Computed values

Q: What does DFT (r2SCAN) give for AgCaSr in #14?
A: The modulus of rigidity is 10 GPa and the elastic modulus is 26 GPa.

Q: What does DFT (r2SCAN) give for AlCuSiO4 in #161?
A: The modulus of rigidity is 27 GPa and the elastic modulus is 70 GPa.

Task: estimate the DFT (r2SCAN) result for LiGe2N3 in #36.
Answer: modulus of rigidity 95 GPa and elastic modulus 230 GPa

Task: estimate the DFT (r2SCAN) result for Ga4NiY in #63.
Answer: modulus of rigidity 53 GPa and elastic modulus 134 GPa

Task: estimate the DFT (r2SCAN) result for Nb6Co16Ge7 in Fm-3m.
Answer: modulus of rigidity 111 GPa and elastic modulus 283 GPa

Q: What does DFT (r2SCAN) give for Ni3CoFe in #63?
A: The modulus of rigidity is 98 GPa and the elastic modulus is 254 GPa.

Task: estimate the DFT (r2SCAN) result for Zn2PtCa in #63.
Answer: modulus of rigidity 23 GPa and elastic modulus 60 GPa

Q: What does DFT (r2SCAN) give for Sc3SbSe2 in #164?
A: The modulus of rigidity is 45 GPa and the elastic modulus is 114 GPa.